Calculated properties

Calculations on Pb_Ga in β-Ga2O3 (charge state +1, on the octahedral gallium site) with r2SCAN yield a Pb displacement from the ideal lattice site of 0.06 Å.